Computed values

Crystal  Symmetry  System  Method  Remark  Result  experiment
Zn₃AuCa  C2/c, #15  Cd dopant on an Au site, 1 in 6  r²SCAN  -  cell parameter a 5.857 angstrom; lattice constant b 11.37 angstrom; lattice constant c 5.820 angstrom; average distance from the impurity site to the 5 nearest atoms 2.676 angstrom; change in cell volume per atom 0.927 %  -
Al₂MnV  P4/mmm, #123  -  GGA-PBEsol  -  cell parameter a 2.675 angstrom; lattice constant c 7.485 angstrom  -
HfSe₂  -  Cl dopant on a Se site in a sheet, 1 in 32  r²SCAN  -  cell parameter a 3.765 angstrom; vertical distance between the top and bottom atoms 3.187 angstrom; average distance from the impurity site to the 3 nearest atoms 2.715 angstrom; ΔA_atom/A_atom -0.545 %  -
FePt3  I4/mmm  -  r²SCAN  -  cell parameter a 3.898 angstrom; lattice constant c 7.755 angstrom; ρ 18.07 g/cc; avg. NN distance rNN 2.749 angstrom; shortest nearest-neighbor distance 2.749 angstrom  FePt3 (isoferroplatinum, Pm-3m): density 18.41 g/cm³ (calculated from X-ray cell)
Ga₃In₄N₇  I4̄m2, #119  As dopant on a N site (site 1 of 4), 7.14% As  r²SCAN  -  cell parameter a 3.431 angstrom; lattice constant c 34.18 angstrom; average distance from the impurity site to the 4 nearest atoms 2.386 angstrom; change in cell volume per atom 5.115 %  -
AlCuPt₂  P4/mmm, #123  In dopant on a Cu site, 25% In  r²SCAN  -  cell parameter a 4.001 angstrom; lattice constant c 3.586 angstrom; average distance from the impurity site to the 12 nearest atoms 2.801 angstrom; change in cell volume per atom 4.364 %  -
Mo₃Mg₂O₈  P6₃mc, #186  Ag dopant on a Mg site (6-fold site), 1 in 4  r²SCAN  doubtful: a label or description may not fit the structure that was computed  cell parameter a 5.756 angstrom; lattice constant c 10.78 angstrom; average distance from the impurity site to the 6 nearest atoms 2.379 angstrom; change in cell volume per atom 4.375 %  -
Ga₂CuV  P4/mmm, #123  Ag dopant on a Cu site, 1 in 8  r²SCAN  -  cell parameter a 3.865 angstrom; lattice constant c 3.625 angstrom; average distance from the impurity site to the 12 nearest atoms 2.727 angstrom; change in cell volume per atom 1.550 %  -
AlPd₅Nb  P4/mmm, #123  Cu dopant on a Pd site (11-fold site), 1 in 20  r²SCAN  -  cell parameter a 3.966 angstrom; lattice constant c 6.897 angstrom; average distance from the impurity site to the 11 nearest atoms 2.728 angstrom; change in cell volume per atom -0.419 %  -
NaIBr₃  P1̄, #2  -  GGA-PBEsol  -  cell parameter a 6.116 angstrom; lattice constant b 7.440 angstrom; lattice constant c 8.560 angstrom; ρ 3.764 g/cc; avg. NN distance rNN 2.701 angstrom; shortest nearest-neighbor distance 2.472 angstrom  -
ZrCu₂SSeTe  P1̄, #2  Po dopant on a Te site, 1 in 4  r²SCAN  -  cell parameter a 3.960 angstrom; lattice constant b 7.336 angstrom; lattice constant c 9.972 angstrom; average distance from the impurity site to the 3 nearest atoms 2.717 angstrom; change in cell volume per atom 1.505 %  -
ZnMgS₂  P4̄m2, #115  As dopant on a S site, 1 in 16  r²SCAN  -  cell parameter a 3.899 angstrom; lattice constant c 5.619 angstrom; average distance from the impurity site to the 4 nearest atoms 2.513 angstrom; change in cell volume per atom 1.225 %  -
Ti₂BiNaO₆  P4mm, #99  Ge dopant on a Bi site, 1 in 4  r²SCAN  -  cell parameter a 5.343 angstrom; lattice constant c 4.457 angstrom; average distance from the impurity site to the 4 nearest atoms 1.902 angstrom; change in cell volume per atom 0.681 %  -
Cu₅Sc  P6/mmm, #191  Pd dopant on a Cu site (6-fold site), 10% Pd  r²SCAN  -  cell parameter a 4.838 angstrom; lattice constant c 4.144 angstrom; average distance from the impurity site to the 6 nearest atoms 2.544 angstrom; change in cell volume per atom 2.416 %  -
Sr2LaNbN4  Pmn21  -  r²SCAN  -  cell parameter a 7.768 angstrom; lattice constant b 7.111 angstrom; lattice constant c 5.642 angstrom  -
TaLiO₂  P6₃/mmc, #194  -  r²SCAN  -  cell parameter a 2.894 angstrom; lattice constant c 10.47 angstrom; ρ 9.612 g/cc; avg. NN distance rNN 2.114 angstrom; shortest nearest-neighbor distance 2.105 angstrom  -
PtTiSr₂O₆  I4/m, #87  -  r²SCAN  -  cell parameter a 5.528 angstrom; lattice constant c 7.913 angstrom  -
GaIn₄As₃Sb₂  R3m, #160  -  r²SCAN  -  cell parameter a 4.390 angstrom; lattice constant c 53.97 angstrom; ρ 5.517 g/cc; avg. NN distance rNN 2.654 angstrom; shortest nearest-neighbor distance 2.624 angstrom  -
Al₂Ga₃As₅  Cm, #8  Si dopant on an As site (site 1 of 5), 1 in 15  r²SCAN  -  cell parameter a 6.946 angstrom; lattice constant b 4.014 angstrom; lattice constant c 16.48 angstrom; average distance from the impurity site to the 4 nearest atoms 2.391 angstrom; change in cell volume per atom -0.208 %  -
SbPS₄  C222₁, #20  -  r²SCAN  -  cell parameter a 6.899 angstrom; lattice constant b 9.288 angstrom; lattice constant c 9.940 angstrom  -
SnHgCuAgTe₄  I4̄, #82  Pd dopant on a Cu site, 1 in 5  r²SCAN  -  cell parameter a 6.406 angstrom; lattice constant c 12.55 angstrom; average distance from the impurity site to the 4 nearest atoms 2.617 angstrom; change in cell volume per atom 0.324 %  -
Sn₄NbTa  I4/mcm, #140  Pb dopant on a Sn site, 1 in 16  r²SCAN  -  cell parameter a 6.914 angstrom; lattice constant c 11.42 angstrom; average distance from the impurity site to the 13 nearest atoms 3.327 angstrom; change in cell volume per atom 0.445 %  -
CdMgSe₂  P4̄m2, #115  P dopant on a Se site, 1 in 16  r²SCAN  -  cell parameter a 4.263 angstrom; lattice constant c 6.028 angstrom; average distance from the impurity site to the 4 nearest atoms 2.517 angstrom; change in cell volume per atom -0.473 %  -
AlAu₂Zr  Fm3̄m, #225  Nb dopant on a Zr site, 1 in 8  r²SCAN  -  cell parameter a 6.596 angstrom; average distance from the impurity site to the 8 nearest atoms 2.829 angstrom; change in cell volume per atom -0.607 %  -